Computed values

hydrogenated amorphous silicon carbonitride (SiCN:H) with 39% H (modelled as Si36N22C28H54), reaction Si-H + HF → Si-F + H2 of one molecule with one Si-H bond, at one 1.47 Å bond picked as typical, with the attacked Si bonded to 1 H and 3 N, and the leaving H to 1 Si | r2SCAN on r2SCAN+rVV10 geometries (remark: not checked against measurements; the glass is a bond-switching model) | energy of the pre-reaction complex relative to the gas-phase molecule and the bare glass: -0.36 eV